Compound; Symmetry; Case; Method; Density of states within about 0.4 eV of the Fermi energy [states/eV per atom]
Sr₂IrN₂ (strontium iridium nitride); I4/mmm; neutral v_Sr, 25-atom simulation cell; DFT-HSE06; 0.429
Ru₂Si (ruthenium silicide); Pnma; Pb_Ru (site 1 of 2), Pb doping level: 12.5%; DFT-r2SCAN; 0.608